Calculated properties

hydroxylated anatase TiO2(001), with 4.7 terminal OH per nm², Mo atom (in ClMoO2; bonded to 2 O and Cl, and to 2 O of the surface) of the adsorbed product of the step O-H* + MoO2Cl2 → O-MoO2Cl* + HCl, coverage 0.78 per nm² by r2SCAN+rVV10 (remark: the real surface's full reconstruction is left out; the product may have lower forms) => smallest bond length d(Mo–O) 1.68 Å, longest Mo–O bond length 1.81 Å, interatomic distance between bonded Mo and Cl atoms 2.25 Å, shortest Mo–O_surf bond distance 1.82 Å, max. Mo-O bond length (adsorbate-substrate) 2.22 Å, height above the topmost non-hydrogen atom of the adsorbate-free surface 0.9 Å
bare m-HfO2(001) surface, Mo atom (in ClMoO2; bonded to 2 O and Cl, and to 2 O of the surface) of reacted MoO2Cl2 (split into ClMoO2 (on Hf and O) and Cl (on Hf)), coverage 0.95 per nm² by r2SCAN+rVV10 (remark: the surface is metastable, as it has a lower form; other products may be lower) => smallest bond length d(Mo–O) 1.67 Å, longest Mo–O bond length 1.81 Å, interatomic distance between bonded Mo and Cl atoms 2.64 Å, shortest Mo–O_surf bond distance 1.82 Å, max. Mo-O bond length (adsorbate-substrate) 1.90 Å, height above the topmost non-hydrogen atom of the adsorbate-free surface 1.2 Å
bare wurtzite ZnO(10-10), Mo atom (in ClMoO2; bonded to 2 O and Cl, and to 2 O of the surface) of the adsorbed product of the step MoO2Cl2 → MoO2Cl* + Cl*, coverage 0.75 per nm² by r2SCAN+rVV10 (remark: the product may have lower forms) => smallest bond length d(Mo–O) 1.66 Å, longest Mo–O bond length 1.75 Å, interatomic distance between bonded Mo and Cl atoms 2.46 Å, shortest Mo–O_surf bond distance 1.96 Å, max. Mo-O bond length (adsorbate-substrate) 2.10 Å, height above the topmost non-hydrogen atom of the adsorbate-free surface 1.4 Å
Mo(110), with half a layer of O in threefold hollows (2×1), surface Mo atom (bonded to 2 O and 10 Mo, and to S of the adsorbate; 1.0 Å below the adsorbate-free surface's top heavy atom) beside intact adsorbed HexSH, coverage 0.89 per nm² by r2SCAN+rVV10 (remark: at best metastable, as a reacted form is lower) => smallest bond length d(Mo–O) 2.05 Å, longest Mo–O bond length 2.10 Å, min. Mo-Mo bond distance 2.64 Å, longest Mo–Mo bond 3.20 Å, surface–adsorbate Mo–S bond length 2.51 Å
bare AlN(10-10) surface, Mo atom (bonded to 2 O and 2 Cl, and to N of the surface) of intact adsorbed MoO2Cl2, coverage 1.08 per nm² by r2SCAN+rVV10 (remark: partly dissociated, with a bond stretched by over 18%; at best metastable, as a reacted form is lower) => smallest bond length d(Mo–O) 1.67 Å, longest Mo–O bond length 1.78 Å, smallest bond length d(Mo–Cl) 2.27 Å, longest Mo–Cl bond length 2.80 Å, Mo(adsorbate)-N(surface) bond distance 1.94 Å, height above the topmost non-hydrogen atom of the adsorbate-free surface 2.0 Å
bare TiN(100) surface, Mo atom (in ClMoO2; bonded to 2 O and Cl, and to N and Ti of the surface) of the adsorbed product of the step MoO2Cl2 → MoO2Cl* + Cl*, coverage 0.86 per nm² by r2SCAN+rVV10 (remark: the product may have lower forms) => smallest bond length d(Mo–O) 1.79 Å, longest Mo–O bond length 1.87 Å, interatomic distance between bonded Mo and Cl atoms 2.40 Å, Mo(adsorbate)-N(surface) bond distance 2.08 Å, Mo(adsorbate)-Ti(surface) bond distance 2.45 Å, height above the topmost non-hydrogen atom of the adsorbate-free surface 2.0 Å
bare W(110), Mo atom (in ClMoO2; bonded to 2 O and Cl, and to 2 W of the surface) of reacted MoO2Cl2 (split into ClMoO2 (on W) and Cl (on W)), coverage 0.88 per nm² by r2SCAN+rVV10 (remark: other products may be lower) => smallest bond length d(Mo–O) 1.86 Å, longest Mo–O bond length 1.87 Å, interatomic distance between bonded Mo and Cl atoms 2.42 Å, shortest Mo–W_surf bond distance 2.67 Å, max. Mo-W bond length (adsorbate-substrate) 3.04 Å, height above the topmost non-hydrogen atom of the adsorbate-free surface 2.1 Å
pristine (010) facet of Pnma NiSi (smallest lattice constant b), Mo atom (bonded to 2 O and 2 Cl, and to 2 Si and 2 Ni of the surface) of intact adsorbed MoO2Cl2, coverage 0.89 per nm² by r2SCAN+rVV10 (remark: the thin slab distorts; the surface is metastable, as it has a lower form) => smallest bond length d(Mo–O) 1.89 Å, longest Mo–O bond length 1.93 Å, smallest bond length d(Mo–Cl) 2.37 Å, longest Mo–Cl bond length 2.65 Å, shortest Mo–Si_surf bond distance 2.56 Å, max. Mo-Si bond length (adsorbate-substrate) 2.79 Å